{"formula": "MnPS3", "sg": "C2/m", "xc": "vdW-DF", "net magnetic moment μ [Bohr magnetons per atom]": 0.00}
{"formula": "LuSnPBr", "sg": "R3m", "xc": "rVV10", "unit-cell parameter a [Å]": 3.873, "unit-cell edge length c [Å]": 25.90, "calculated density [g/cm3]": 5.989, "average nearest-neighbor distance [Å]": 2.810}
{"formula": "VRuSi", "sg": "F-43m", "xc": "r²SCAN", "formation enthalpy [eV per atom]": -0.31}
{"formula": "AlB2N3", "sg": "Cmcm", "xc": "rev-vdW-DF2", "atomic volume [Å^3/atom]": 9.4}
{"formula": "Cd5ZnS3Se3", "sg": "P3m1", "xc": "PBE+D4", "atomic volume [Å^3/atom]": 26.2}
{"formula": "ordered Sn0.5Si0.5O2", "sg": "P63", "case": "-2% biaxial strain parallel to (0001)", "xc": "rigid-ion Morse (force field)", "average in-plane stress (tensile positive) [GPa]": -1.517}
{"formula": "ordered InTe0.25Se0.25S0.5", "sg": "P3m1", "xc": "r2SCAN+D3(BJ)+SOC", "formation enthalpy [eV per atom]": -0.63}
{"formula": "rock-salt GaAs", "xc": "GGA-PBE", "near-Fermi-level density of states (DOS, window half-width ≈ 0.2 eV) [states/eV per atom]": 0.550, "⟨vF⟩ [10⁵ m/s]": 9.532}
{"formula": "ordered W0.25Mo0.75S1.5Se0.5", "sg": "Pm", "case": "-1% [010] uniaxial strain", "xc": "GFN1-xTB (tight binding)", "remark": "doubtful: it relaxed to a cell whose proportions differ from the given one's by over 8%", "atomic volume [Å^3/atom]": 17.9}
{"formula": "Sn2GeSeTe2", "sg": "P-3m1", "xc": "PET-OMAD-S (machine-learned potential)", "single-crystal elastic constant C44 [GPa]": 44.47, "isotropic Poisson ratio (VRH)": 0.280, "polycrystalline longitudinal sound velocity [km s⁻¹]": 3.512, "polycrystalline transverse sound velocity [km s⁻¹]": 1.940, "Debye temperature from elastic constants [K]": 213.0}
{"formula": "BN", "sg": "F-43m", "case": "at 6 GPa", "xc": "HSE06@PBE", "calculated energy gap [eV]": 5.88, "experiment": "BN (zincblende, F-43m) at ambient pressure: band gap = 6.4 eV (300 K, indirect)"}
{"formula": "ordered ZnSe0.5Te0.5", "sg": "P3m1", "xc": "LDA", "reciprocal of the direction-averaged inverse hole effective mass [mₑ]": 0.208, "Hill shear modulus [GPa]": 27.96, "Hill-averaged Young's modulus [GPa]": 73.03, "single-crystal elastic constant C11 [GPa]": 102.2, "single-crystal elastic constant C12 [GPa]": 46.51}